{"formula": "zinc-blende beryllium telluride", "case": "(110) facet", "xc": "the study of adsorption in HSE06+D4 (starting from r²SCAN's structures)", "adsorption energy of S by HSE06+D4 [eV]": 0.10}